First-principles data

* α-Si3N4 [P31c], Re on Si's site, on the 6c site with 4 N neighbours at a mean 1.74 Å: DFT-r2SCAN (remark: this charge state isn't settled) shortest Re–N bond length, q = -3 2.06 angstrom, Re off-site displacement, q = -3 0.49 angstrom, shortest Re–N bond length, q = -4 2.05 angstrom, Re off-site displacement, q = -4 0.64 angstrom